DFT results

rhodium thermal ALD on Rh(111), metal precursor [RhCl(CO)2]2, second reactant O2, third reactant CH3OH, doses: 10 Pa for 2 s then 100 Pa for 10 s then 100 Pa for 10 s, with 5 s purges
functional: a mean-field microkinetic model on rev-vdW-DF2 (worse than guessing on published processes)
remark: this model missed its lab check; the model has no sink for the precursor's carbon, so any that stays limits growth; by-products leave only because the model's crowding weakens their binding; self-limited growth; not yet steady; growth may be false, as it's under a layer whose volatility is assumed
net Rh deposition per ALD cycle at 200 °C: 0.43 atoms/nm²